With r²SCAN+rVV10 on rescaled r²SCAN geometries, we obtain for O interstitial migration in tetragonal Ti₂N (P4₂/mnm) (remark: not checked against measurements) a diffusion barrier along [001] without ZPE correction of 0.53 eV and a ZPE-corrected migration barrier in the [001] direction (ZPE from r2SCAN) of 0.51 eV.